Computed values

HSE06-D3(BJ)//r²SCAN+rVV10 with a CCSD(T) cluster correction gives the reaction O-AlBr2* + NH3 → O-AlBr(NH2)* + HBr (co-reactant's ligand exchange; following O-H* + AlBr3 → O-AlBr2* + HBr; the grafted Al is bonded to one O and one OH of the surface) on hydroxylated α-cristobalite SiO2(101) (single silanols, 4.9 OH/nm²) (lateral cell size 1.63 nm²) (remark: not checked against measurements; includes a rearrangement of the surface) an E_ads before reaction (negative = bound) of -1.18 eV. rev-vdW-DF2//r²SCAN+rVV10 gives the reaction O-H* + TiCl4 → O-TiCl3* + HCl (first ligand exchange) on chlorinated α-Al2O3(0001) with 5.1 terminal Cl and 5.1 bridging OH per nm² (lateral cell size 1.37 nm²) (remark: not checked against measurements) an E_ads before reaction (negative = bound) of -0.24 eV, a reaction energy from separated reactants to separated products of 1.62 eV, an energy of the separated products relative to the separated reactants for the best site identified of 1.24 eV, a ΔE (separated reactants → adsorbed products, before desorption) of 1.43 eV and a desorption energy of the gas-phase product of 0.19 eV. HSE06-D3(BJ)//r²SCAN+rVV10 gives the etch step (*Si)(*SiH)SiBr2 + HBr(g) → (*SiH)SiBr3 + *SiH (HBr breaking the Si-Si back bond; once the site has reacted with 1 HBr) on Si(110), with one H on each top Si atom (1.25 nm² cell) (remark: not checked against measurements) an E_ads of the reactant (negative if bound) of -0.31 eV and an energy of the product state with respect to the non-interacting reactants of -1.98 eV. rev-vdW-DF2//r²SCAN+rVV10 gives the reaction N-GaEt2* + N2H4 → N-GaEt(NHNH2)* + C2H6 (co-reactant's ligand exchange; following N-H* + GaEt3 → N-GaEt2* + C2H6; the grafted Ga is bonded to one N and one NH2 of the surface) on (0001) surface of β-Si3N4 covered with NH2 (6.0 nm⁻²) and NH (6.0 nm⁻²) (lateral cell size 1.50 nm²) (remark: not checked against measurements) an E_ads before reaction (negative = bound) of -0.55 eV, a reaction energy from separated reactants to separated products of -0.59 eV, an energy of the separated products relative to the separated reactants for the best site identified of -1.04 eV, a ΔE (separated reactants → adsorbed products, before desorption) of -0.85 eV and a desorption energy of the gas-phase product of 0.26 eV. rev-vdW-DF2//r²SCAN+rVV10 gives the etch step *GaBr + HBr(g) → *GaBr-Br + H (on 1 As), where Br is shared with Ga (HBr splitting its H-Br bond; once the site has reacted with 1 HBr) on In0.5Ga0.5As(110) (clean surface) (1.46 nm² slab model) (remark: not checked against measurements; the alloy is an ordered stand-in) an E_ads of the reactant (negative if bound) of -0.66 eV and an energy of the product state with respect to the non-interacting reactants of -0.63 eV. rev-vdW-DF2//r²SCAN+rVV10 gives the reaction Zn(CH3)2(g) → ZnCH3* + CH3* (dissociative adsorption; ZnCH3 goes to the Sb atom and CH3 to the In atom) at two bonded surface atoms (bare In and bare Sb) on clean InSb(110) (1.80 nm² cell) (remark: not checked against measurements) a reactant adsorption energy (negative if bound) of -0.51 eV and an overall reaction energy, from the separated reactants to the product of -0.64 eV. RPBE//r²SCAN+rVV10 predicts that the ligand transfer F* + HBr → Br* + HF, which hands Br to a top Zr atom (originally bonded to 6 F) on β-ZrF4 (100) facet (A = 1.54 nm² per surface cell) (remark: not checked against measurements) has a reactant adsorption energy before reaction (negative means binding) of 0.25 eV, a reaction energy from the separated reactants to the separated products of 0.42 eV, a reaction energy before product desorption, relative to the separated reactants of 0.46 eV and a product desorption energy of -0.03 eV. r²SCAN+rVV10 gives the reaction O-H* + SnBr4 → O-SnBr3* + HBr (first ligand exchange) on hydroxylated (111) surface of bixbyite-type In2O3, bearing 3.4 bridging OH groups per square nanometre (lateral cell area of 1.78 nm²) (remark: not checked against measurements) a reactant adsorption energy (negative if bound) of -1.84 eV, a reaction energy from separated reactants to separated products of -0.09 eV, a ΔE_rxn from the separated reactants to the separated products, at the most favourable site found of -0.43 eV, a reaction energy ΔE, separated reactants → adsorbed products (before desorption) of -0.62 eV and a desorption energy of the gaseous product of 0.53 eV. r²SCAN+rVV10 predicts that the etch step CHF3(g) → CF2 (near the surface, with no covalent bond to it) + F (on 2 Ga) + H (on 1 O) (CHF3 breaking its C-F bond) on bare β-Ga2O3(010) (1.37 nm² cell) (remark: not checked against measurements; the surface is metastable, as it has a lower form) has an E_ads of the reactant (negative if bound) of -0.69 eV and an energy of the product state with respect to the non-interacting reactants of -0.25 eV. RPBE//r²SCAN+rVV10 gives the etch step I(g) → I (on the site's own Ge), with none of the surface's bonds parted (the first reaction of I• near the Ge-Ge back bond of (*Ge)3GeI) on Ge(111) with one H bonded to every outermost Ge atom (A = 1.25 nm² per surface cell) (remark: not checked against measurements; without the halogen atom's spin-orbit coupling) a reactant adsorption energy before reaction (negative means binding) of -0.31 eV. HSE06-D3(BJ)//r²SCAN+rVV10 gives the etch step *GaF2 + HF(g) → *GaF2-F + H (on 1 P), where F is shared with Ga (HF splitting its H-F bond; once the site has reacted with 2 HF) on unpassivated GaP(110) surface (A = 1.25 nm² per surface cell) (remark: not checked against measurements) a reactant adsorption energy before reaction (negative means binding) of -0.75 eV and a reaction energy ΔEr from the isolated reactants to the product of -0.74 eV. rev-vdW-DF2//r²SCAN+rVV10 predicts that the reaction WF6 → WF5* + F* (dissociative adsorption) on bare Cu2O(111) (lateral cell size 1.24 nm²) (remark: not checked against measurements; includes a rearrangement of the surface; other bonds change too) has an E_ads before reaction (negative = bound) of -1.04 eV. RPBE//r²SCAN+rVV10 gives the etch step CHF3(g) → CF2 (on 1 C and 1 Si) + F (on 1 Si) + H (on 1 C) (CHF3 breaking its C-F bond) on clean 4H-SiC(11-20) (A = 1.07 nm² per surface cell) (remark: not checked against measurements) a reactant adsorption energy before reaction (negative means binding) of 0.16 eV and a reaction energy ΔEr from the isolated reactants to the product of -2.22 eV. HSE06-D3(BJ)//r²SCAN+rVV10 with a CCSD(T) cluster correction gives the etch step (*C)2(*CH)CH + HCl(g) → (*C)(*CH)CHCl + *CH (HCl breaking the C-C back bond) on H-terminated diamond(100)-(2×1), one H per dimer atom (1.01 nm² slab model) (remark: not checked against measurements) an E_ads of the reactant (negative if bound) of -0.14 eV and an energy of the product state with respect to the non-interacting reactants of 3.44 eV. HSE06-D3(BJ)//r²SCAN+rVV10 gives the reaction InMe3 → InMe2* + Me* (dissociative adsorption) on uncovered rutile TiO2(110) (lateral cell area of 1.15 nm²) (remark: not checked against measurements; sensitive to the slab's thickness) a reactant adsorption energy (negative if bound) of -1.17 eV, an overall reaction energy, from the separated reactants to the product of -1.46 eV and a reaction energy for the lowest-energy site found, from separated reactants to product of -1.78 eV. ωB97M-V//r²SCAN+rVV10 predicts that the reaction B(C2H5)3(g) + H* → B(C2H5)2* + C2H6(g) (exchange with a surface group; the molecule's C atom bonds to the surface group's H atom, and the rest of the molecule stays on the surface) at a surface Ga atom on hydrogen-covered GaN(0001) (three out of four top-layer atoms carry H, 1.05 nm² simulation cell) (remark: not checked against measurements) has a reactant adsorption energy (negative if bound) of -0.79 eV, a reaction energy from separated reactants to separated products of 0.27 eV, a reaction energy ΔE, separated reactants → adsorbed products (before desorption) of -0.33 eV and a desorption energy of the gaseous product of 0.60 eV. RPBE//r²SCAN+rVV10 predicts that the ligand transfer F* + HI → I* + HF, which hands I to a top Hf atom (originally bonded to 6 F) on glassy HfF4 (A = 1.39 nm² per surface cell) (remark: not checked against measurements; one site of one small amorphous model) has a reactant adsorption energy before reaction (negative means binding) of 0.22 eV, a reaction energy from the separated reactants to the separated products of 0.58 eV, a reaction energy before product desorption, relative to the separated reactants of 0.82 eV and a product desorption energy of -0.24 eV. r²SCAN+rVV10 gives the reaction AsH3(g) → AsH2* + H* (dissociative adsorption; AsH2 goes to the Ga atom and H to the As atom) at two bonded surface atoms (bare Ga and bare As) on bare GaAs(110) with an in-plane strain of −3.0% (lateral cell area of 1.27 nm²) (remark: not checked against measurements) a reactant adsorption energy (negative if bound) of -0.64 eV, an overall reaction energy, from the separated reactants to the product of -0.08 eV and a reaction energy for the lowest-energy site found, from separated reactants to product of -0.69 eV. RPBE//r²SCAN+rVV10 gives the reaction In(CH3)3(g) → In(CH3)2* + CH3* (dissociative adsorption; In(CH3)2 goes to the N atom and CH3 to the In atom) at two top atoms that face each other across a trough (bare In and bare N) on clean InN(10-10) (1.61 nm² cell) (remark: not checked against measurements) a reactant adsorption energy (negative if bound) of -0.46 eV and an overall reaction energy, from the separated reactants to the product of -0.91 eV. rev-vdW-DF2//r²SCAN+rVV10 predicts that the ligand transfer F* + HBr → Br* + HF, which hands Br to a top Al atom (originally bonded to 5 F) on α-AlF3(01-12) at its fivefold site (1.92 nm² cell) (remark: not checked against measurements) has a reactant adsorption energy before reaction (negative means binding) of -0.85 eV. rev-vdW-DF2//r²SCAN+rVV10 gives the etch step *HfF4 + HF(g) → *HfF4-F + H (on 1 O), where F is shared with Hf (HF splitting its H-F bond) on amorphous HfO2 with 6.7 F per nm² (at a site where one Hf atom starts bonded to O at 1.96, O at 2.03, O at 2.03, F at 2.16, F at 2.18, F at 2.25, F at 2.43 Å, 1.19 nm² cell) (remark: not checked against measurements; one patch of a glass that a learned potential made; one site of one small amorphous model; the surface is metastable, as it has a lower form) a reactant adsorption energy before reaction (negative means binding) of -0.98 eV. r²SCAN+rVV10 predicts that the ligand transfer Cl* + Hacac → acac* + HCl, which hands acac to a top Pd atom (originally bonded to 4 Cl) on α-PdCl2(110) (1.55 nm² cell) (remark: not checked against measurements) has a reactant adsorption energy before reaction (negative means binding) of -0.65 eV, a reaction energy before product desorption, relative to the separated reactants of 1.81 eV and an energy change of reaction at infinite separation of reactants and products, using the lowest-energy form of the surface found of 1.03 eV.